Q: What does DFT (r2SCAN) give for the (10-1) surface of SrCu(OH)4·H2O [P2/c] (ending in H over half a plane of O, H, H, SrO, H and 2 O, from the bulk band edges)?
A: The ionization energy is 4.28 eV.

Q: What does r2SCAN+rVV10 give for the V2Se9(010) surface [No. 15] (3 Se termination above 2 Se)?
A: The outer atoms move out from slab middle (Se) is 0.02 Å.

Task: estimate the r2SCAN+rVV10 result for GeAt2 [No. 164].
Answer: calculated band gap 1.46 eV

Task: estimate the DFT (r2SCAN) result for a v(F)^0 center in AgCuF3 [No. 2] (under F-rich conditions, 2i site with fractional coordinates 0.19, 0.27, 0.96).
Answer: formation energy 3.58 eV